Calculated properties

## RuNiSn4 (R-3m)
PET-OMat-S (machine-learned potential) results
remark: without LO-TO splitting
highest Γ-point phonon frequency: 169 1/cm

## Ti3MoCN (Imm2)
r2SCAN+SOC results
calculated Eg: 0.00 eV